Calculated properties

With a mean-field microkinetic model on optB88-vdW//rev-vdW-DF2 (worse than guessing on published processes), we obtain for nickel thermal ALD on Ni(111), metal precursor NiCl$_2$, co-reactant 1,3-C6H8 (1,3-cyclohexadiene) (doses: 10 Pa for 2 s then 100 Pa for 10 s, with 5 s purges, chd: 1,3-cyclohexadiene) (remark: this model missed its lab check; growth may be false or begin too cold, as the functionals may put it too far downhill; unlimited, CVD-like growth from an endless supply of gas, with solid C favoured) a net Ni gain per ALD cycle at a substrate temperature of 400 °C of 0.43 atoms/nm².